Calculated properties

We ran rev-vdW-DF2//r2SCAN+rVV10 on the reaction Mg(HCOO)* + Cl* + HCOOH(g) → Mg(HCOO)2* + HCl(g) at a top Mg atom (originally bonded to 5 Cl) on (10-14) MgCl2 (1.56 nm² cell) (remark: not checked against measurements) and found that its ΔE_rxn for the ligand-uptake step is -0.15 eV. When the exchange reaction CrO2Cl2(g) + Zn(C2H5)2(g) → CrO2(C2H5)Cl(g) + Zn(C2H5)Cl(g) is calculated with PBE0-D3(BJ)//ωB97X-D3(BJ) (remark: not checked against measurements; a species has a lower, rearranged form), the reaction enthalpy ΔHr (298 K) is -99.7 kJ/mol. When Ga-doped Si (Fd-3m, 9.2×10²⁰ cm⁻³, 1.85 at.% substitutional Ga) (periodic array of neutral dopants, at the undoped r2SCAN lattice, no spin-orbit coupling) is calculated with HSE06 on r2SCAN geometries (remark: this method missed its lab check), the optical effective mass of holes m*_opt is 0.374 m₀ and the bare plasma frequency ωp is 1.84 eV. When the reaction CoCl2(NH3)* + NH3(g) → CoCl2(NH3)2* at the added Co atom (originally bonded to 3 Co) on Co(0001) with one atom added on the surface (1.31 nm² cell) is calculated with r2SCAN+rVV10 (remark: not checked against measurements; a state may be metastable), the ΔE_rxn for the ligand-uptake step is -1.18 eV. When the gas-phase dissociative ionization e⁻ + GeH3(NCO) → GeH2(NCO)⁺ + H + 2 e⁻ is calculated with CCSD(T)//ωB97X-D3(BJ) (remark: not checked against measurements), the Eth (thermochemical, 0 K) is 11.35 eV. We ran LAK on r2SCAN geometries on an O atom (bonded to 3 In; 3.05 Å from the defect) at interstitial H (charge -1; as H on metal; nearest metals In at 1.9 Å, In at 2.0 Å, In at 2.7 Å, Zn at 2.9 Å and In at 3.2 Å) in In-Ga-Zn oxide (amorphous, 3:1:1 metal atomic ratio) (remark: such values missed their lab check; a learned potential made the glass; usually not the lowest form at this charge; includes a lasting rearrangement of the glass) and found that its C_Q (e²qQ/h) of ¹⁷O is 4.96 MHz. When the gas-phase dissociation BCl2(OSiMe3) → BCl(OSiMe3) + Cl is calculated with r2SCAN-D4//ωB97X-D3(BJ) (remark: not checked against measurements), the dissociation energy at 0 K is 5.02 eV. When Ta54Al36C10 (amorphous) (melt-quenched, atoms at rest) is calculated with LDA + Kubo-Greenwood on PBEsol geometries (remark: the same calculation in r2SCAN missed its lab check on glasses; a learned potential made the glass), the ρ0 is 182 μΩ cm. When an O atom (bonded to 2 Ga and 1 Zn; to 2 In, 1 Ga and 1 Zn without the defect; 3.60 Å from the defect) at an O vacancy holding one H (charge -1; as H on metal; the missing O was bonded to 2 In and 1 Ga; nearest metals In at 1.9 Å, Ga at 2.1 Å, In at 2.3 Å, Zn at 2.7 Å and Zn at 3.2 Å) in In-Ga-Zn oxide (amorphous, 2:1:1 metal atomic ratio) is calculated with HSE06 on r2SCAN geometries (remark: such values missed their lab check; a learned potential made the glass; it may ionize in a larger cell; metals trap two of the electrons, and in HSE06 such forms are almost never as stable as charge +1; the sign means little, as η is near 1), the C_Q (e²qQ/h) of ¹⁷O is 4.06 MHz. When the gas-phase dissociative electron attachment e⁻ + CH2NHMe → CH3NHCH + H⁻ (parent molecule: methylaminomethyl radical) is calculated with PBE0-D3(BJ)//ωB97X-D3(BJ) (remark: not checked against measurements), the Eth (thermochemical, 0 K) is 2.55 eV. When wurtzite Al0.75Sc0.25N with 16.7% Y on the cation sublattice ((0001) film at +1% biaxial strain, one quasi-random Al28Sc12Y8N48 cell, lowest unconstrained path found for polarization reversal in 48 formula units) is calculated with r2SCAN+rVV10, the V/N_cation at the transition state is 24.79 Å3, the c/a ratio at the transition state is 1.476 and the calculated band gap Eg (at the transition state) is 3.0 eV. We ran rev-vdW-DF2 on an ordered monolayer of the aminosilane C15H35NSi (O-H* + R-SiMe2(NMe2) → O-SiMe2R* + HNMe2, R = undecyl) on α-quartz SiO2(0001) with 9.7 geminal silanols per nm² (2.44 molecules per nm², 2 per cell) (remark: this kind of calculation missed its lab check; such changes were mostly too negative) and found that its work function shift ΔΦ on coating (vacuum-level step, excluding band bending) is -0.66 eV. When the carbon–carbon complex (C_B–C_B) in BN (F-43m, No. 216) (charge +1, Cs symmetry) is calculated with PBEsol at r2SCAN's lattice, the defect bond length d_C-N (shortest) is 1.427 Å and the average distance to 3 neighbouring N atoms from the defect C whose closest N is further away is 1.454 Å. We ran r2SCAN with semicore states on an In atom (bonded to 6 O at 2.06 to 2.54 Å) in amorphous InGaZnO4 (a-InGaZnO4) (defect-free, quenched sample 2) (remark: such values missed their lab check, which had only other elements; a learned potential made the glass) and found that its ¹¹⁵In NQCC (C_Q) is -320 MHz. We ran rev-vdW-DF2 on the Al(CH3)Br2* fragmentation step giving AlBr2* + CH3* on an Al3Sc(111) slab with an Al/Sc mixed termination (remark: this method puts whole depositions too far uphill) and found that its ΔE_rxn (species adsorbed separately) is 0.34 eV. We ran PBEsol + Landauer transport on the Co impurity in the coherent twin boundary (Σ3 [1-10](111) symmetric tilt) of FCC Cu (substituting for Cu, 3.01 solute atoms per nm²) (remark: the same calculation in r2SCAN missed its lab check on pure metals' clean boundaries; the solute hardly binds there; the solute's site lies off the boundary plane; the functionals differ widely on the added resistance; what a magnetic solute adds depends strongly on the functional; may not be converged) and found that its RA_doped − RA_clean is 0.247 fΩ m², its Sharvin-corrected specific resistance is 0.273 fΩ m², its average probability of electron reflection is 23.4 % and its conductance per area from the Landauer formula is 0.8542 ×10¹⁵ S/m².